r²SCAN+rVV10 run on amorphous SiO2 surface with OH at an areal density of 4.1 nm⁻², C atom (in a molecule with no bond to the surface; bonded to 3 H and O; one of 3 alike) of intact adsorbed Si(nPr)(OMe)3, surface coverage 0.69 nm⁻² (remark: one small patch, and a learned potential made the glass; the surface is metastable, as it has a lower form) finished: bond length C-H = 1.09 Å, bond length C-O = 1.44 Å, height above the adsorbate-free surface's top heavy atom = 1.9 Å